Computed values

ZnGa$_{4}$As$_{4}$S [R3m] was studied in HSE06, where its computed smallest direct gap equals 1.488 eV. Na2SrCdSb2 [P-4m2] was studied in HSE06, where its computed smallest direct gap equals 0.929 eV. Within r2SCAN0, BaCaSnO$_{4}$ [Cmc2$_{1}$] (on the lattice of BaSrSnO4) is found to have a computed smallest direct gap of 5.380 eV. Within PBEsol+D3, BeZnSi2As4 [I-42m] is found to have a computed smallest direct gap of 0.602 eV. ScAgOSe [P4/nmm] was studied in GW (G0W0 from r2SCAN), where its computed smallest direct gap equals 2.131 eV. ZnCdP8 [P-1] (on the lattice of ZnCdAs8) was studied in PBEsol, where its computed smallest direct gap equals 0.701 eV. Within PBEsol0, La3AgO6 [P2/m] (on the lattice of La3CuO6) is found to have a computed smallest direct gap of 3.428 eV. ordered MgS$_{0.5}$Se$_{0.25}$Te$_{0.25}$ [P3m1] was studied in HSE06, where its computed smallest direct gap equals 2.331 eV. CSe2 [R-3c] was studied in HSE06+D3(BJ), where its computed smallest direct gap equals 3.025 eV. C$_{18}$H$_{16}$Cl$_{2}$N$_{4}$Pd [P$\bar{1}$] (at 1.5 GPa) was studied in DD-r2SCANH, where its computed smallest direct gap equals 5.511 eV. Within HSE06+D3, C$_{2}$H$_{4}$N$_{2}$O$_{2}$ [P2$_{1}$/c] (at 6 GPa) is found to have a computed smallest direct gap of 4.676 eV and a hole mass (harmonic mean over directions) of 2.187 m_e. Within GAM, Pb$_{2}$Cd$_{2}$SnS$_{5}$ [I4mm] is found to have a computed smallest direct gap of 1.012 eV. Na4AgI5 [R-3m] was studied in GW (G0W0 from r2SCAN), where its computed smallest direct gap equals 4.437 eV. Within SCC-DFTB+LJ (tight binding), C18H15NO2 [P21] is found to have a computed smallest direct gap of 3.212 eV. Within r2SCAN, ordered NbCoSi$_{0.5}$Ge$_{0.5}$ [P$\bar{4}$m2] (+2.4% uniaxial strain along [001]) is found to have a computed smallest direct gap of 1.468 eV. Within PBEsol, ordered In$_{0.25}$Ga$_{0.25}$Al$_{0.5}$Sb [R3m] (remark: doubtful: the gap is so narrow that the bands may be crossed or inverted) is found to have a computed smallest direct gap of 0.036 eV. C$_{20}$H$_{14}$N$_{4}$ [P$\bar{1}$] was studied in evGW0@PBEsol, where its computed smallest direct gap equals 4.085 eV. Within HSE06+D3, C6H18AlCl3N2 [Pnma] (-1% uniaxial strain along [100]) is found to have a computed smallest direct gap of 7.436 eV, an energy relative to the unstrained cell of -0.185 meV/atom and a uniaxial stress, positive in tension of -0.047 GPa. ordered Ba$_{0.5}$Ca$_{0.5}$HfO$_{3}$ [Fm$\bar{3}$m] was studied in DD-PBE0, where its computed smallest direct gap equals 5.808 eV. Li3AsO4 [P-43n] (+1.5% biaxial strain in the (001) plane) was studied in LAK, where its computed smallest direct gap equals 5.011 eV. Within PBEsol, Mg$_{3}$Pb$_{3}$Se$_{2}$Te$_{4}$ [P3m1] (on the lattice of Mg3Cd3Se2Te4) is found to have a computed smallest direct gap of 0.828 eV. Within PBE0, AgCd$_{2}$AlTe$_{4}$ [I$\bar{4}$2m] is found to have a computed smallest direct gap of 2.363 eV. ordered Cs$_{2.5}$K$_{0.5}$Bi [P$\bar{6}$m2] was studied in HSE06, where its computed smallest direct gap equals 0.540 eV. In$_{2}$Al$_{4}$As$_{3}$P$_{3}$ [P3m1] (-1.5% biaxial strain in the (0001) plane) was studied in revPBE0, where its computed smallest direct gap equals 2.612 eV.